DFT results

At the SCAN+rVV10 level, Ir4HgAl3 (P4/mmm) (on the lattice of Ir4HgGa3) shows a N(E) within ~0.2 eV of E$_{F}$ of 0.362 states/eV per atom.
At the HSE06+D3(BJ) level, S$_{2}$Se$_{2}$TaTi (C2/m) shows a N(E) within ~0.2 eV of E$_{F}$ of 0.272 states/eV per atom.
According to DFT-LDA, Mo$_{5}$Ta$_{2}$Ti (I4/mmm) has a N(E) within ~0.2 eV of E$_{F}$ of 0.767 states/eV per atom.
At the GGA-PBEsol level, NNi$_{8}$ (Fm$\bar{3}$m) (in the ferromagnetic phase) shows a N(E) within ~0.2 eV of E$_{F}$ of 1.393 states/eV per atom, a spin polarization near the Fermi level of -41.16 % and a max. atomic spin moment m$_{s}$ of 0.604 μB.
According to DFT-LDA, Se$_{6}$SnVZr (P3m1) has a N(E) within ~0.2 eV of E$_{F}$ of 0.405 states/eV per atom, a spin polarization near the Fermi level of 62.69 % and a max. atomic spin moment m$_{s}$ of 1.242 μB.
At the GGA-PBEsol level, LiO$_{6}$RuSr$_{2}$ (I4/m) shows a N(E) within ~0.2 eV of E$_{F}$ of 0.528 states/eV per atom, a spin polarization near the Fermi level of 17.56 % and a max. atomic spin moment m$_{s}$ of 0.174 μB.
At the DFT-LDA level, AlCd$_{2}$O$_{4}$ (I4/mmm) shows a N(E) within ~0.2 eV of E$_{F}$ of 0.926 states/eV per atom.
At the MS-PBEl level, Cu$_{2}$GeSTe$_{2}$ (Imm2) (shear strain of +2.25% between the [100] and [010] directions) shows a N(E) within ~0.2 eV of E$_{F}$ of 0.255 states/eV per atom.
At the HSE level, Nb$_{5}$NiPtTi (Pmm2) ((100) biaxial strain, ε = -1.5%) shows a N(E) within ~0.2 eV of E$_{F}$ of 0.473 states/eV per atom, a strain energy of 9.933 meV/atom and a direction-averaged in-plane stress σ$_{ip}$ (positive for tension) of -6.827 GPa.
At the GGA-PBEsol level, Heusler TiRu2Al (Fm-3m) shows a N(E) within ~0.2 eV of E$_{F}$ of 0.909 states/eV per atom, an average v$_{F}$ of 3.389 10⁵ m/s, a modulus of rigidity (Hill average) of 100.5 GPa, an isotropic Young's modulus in the Voigt–Reuss–Hill (VRH) scheme of 263.1 GPa, an elastic modulus C$_{11}$ of 359.6 GPa and an elastic modulus C$_{12}$ of 163.0 GPa.
According to r²SCAN, B$_{3}$Zr$_{2}$ (Cmcm) (uniaxial strain ε = +1% along [001]) has a N(E) within ~0.2 eV of E$_{F}$ of 0.356 states/eV per atom, a strain energy of 1.707 meV/atom and a stress along the uniaxial loading direction (positive for tension) of 4.630 GPa.
At the GGA-PBEsol level, HfIn$_{2}$Rh$_{4}$Si (P4/mmm) ((001) biaxial strain, ε$_{∥}$ = +2%, ε$_{⊥}$ = 0) shows a N(E) within ~0.2 eV of E$_{F}$ of 0.549 states/eV per atom, a strain energy of 15.12 meV/atom and a direction-averaged in-plane stress σ$_{ip}$ (positive for tension) of 7.515 GPa.
At the HSE level, IrNi$_{3}$Si$_{4}$Zr$_{2}$ (P$\bar{4}$m2) ((001) biaxial strain, ε = -0.5%) shows a N(E) within ~0.2 eV of E$_{F}$ of 0.234 states/eV per atom.
At the optB86b-vdW level, Al$_{2}$B$_{2}$Os (P4/mbm) shows a N(E) within ~0.2 eV of E$_{F}$ of 0.248 states/eV per atom.
At the GGA-PBEsol level, Co$_{2}$Ni$_{3}$Pd$_{3}$ (P2/m) (uniaxial strain ε = -1% along [010]) shows a N(E) within ~0.2 eV of E$_{F}$ of 1.148 states/eV per atom, a spin polarization near the Fermi level of -68.29 %, a max. atomic spin moment m$_{s}$ of 1.837 μB, a strain energy of 0.924 meV/atom and a stress along the uniaxial loading direction (positive for tension) of -2.595 GPa.
At the GGA-PBEsol level, Mo$_{3}$Ti (Fm$\bar{3}$m) ((111) biaxial strain, ε = +1%) shows a N(E) within ~0.2 eV of E$_{F}$ of 0.783 states/eV per atom, an average v$_{F}$ of 5.728 10⁵ m/s, a strain energy of 2.409 meV/atom and a direction-averaged in-plane stress σ$_{ip}$ (positive for tension) of 2.857 GPa.
At the r²SCAN level, As$_{3}$CsCu$_{2}$Mg$_{2}$ (Pmmm) (P = 0.5 GPa) shows a N(E) within ~0.2 eV of E$_{F}$ of 0.467 states/eV per atom.
At the r²SCAN level, Co$_{2}$FeGa$_{3}$ (P4/mmm) ((001) biaxial strain, ε = +2%) (remark: doubtful: the average over energy may be far from the value at the Fermi level itself, and can even change the other way) shows a N(E) within ~0.2 eV of E$_{F}$ of 0.651 states/eV per atom.
At the r²SCAN level, FeGa$_{2}$Ti$_{2}$ (P4/mbm) ((001) biaxial strain, ε = +1.5%) shows a N(E) within ~0.2 eV of E$_{F}$ of 0.629 states/eV per atom, a spin polarization near the Fermi level of 8.98 % and a max. atomic spin moment m$_{s}$ of 2.759 μB.
According to r²SCAN, Ga$_{3}$GdPd$_{2}$ (P6/mmm) has a N(E) within ~0.2 eV of E$_{F}$ of 0.358 states/eV per atom, a spin polarization near the Fermi level of -7.44 % and a max. atomic spin moment m$_{s}$ of 6.833 μB.
At the r²SCAN level, AlPbZnZr (Pmmm) shows a N(E) within ~0.2 eV of E$_{F}$ of 0.439 states/eV per atom, a modulus of rigidity (Hill average) of 34.31 GPa, an isotropic Young's modulus in the Voigt–Reuss–Hill (VRH) scheme of 91.16 GPa, an isotropic Poisson ratio (VRH) of 0.329, a polycrystalline longitudinal elastic wave velocity v$_{l}$ of 4.028 km/s and an isotropic aggregate V$_{S}$ of 2.035 km/s.
According to HSE12s, Cu$_{3}$NiTi$_{2}$ (Cmmm) (at the lattice parameters of Ti$_{2}$Cu$_{3}$Al) (remark: doubtful: it relaxed to a cell whose proportions differ from the given one's by over 8%) has a N(E) within ~0.2 eV of E$_{F}$ of 0.456 states/eV per atom, a spin polarization near the Fermi level of 1.75 % and a max. atomic spin moment m$_{s}$ of 1.128 μB.
According to GGA-PBEsol, Ca4PbSeI2 (P2/m) has a N(E) within ~0.2 eV of E$_{F}$ of 0.205 states/eV per atom.
According to DFT-LDA, Pt3HgIn2 (P4/mmm) has a N(E) within ~0.2 eV of E$_{F}$ of 0.451 states/eV per atom.